Task: estimate the DFT-r2SCAN result for Fe(i) migration in hexagonal titanium (Ti) (P63/mmc, hexagonal).
Answer: local magnetic moment on Fe in the most stable configuration 0 Bohr magnetons, relaxation volume Ω_rel of the lowest-energy state 12.3 Å³ and shortest Fe-Ti distance in the lowest-energy state 2.05 angstrom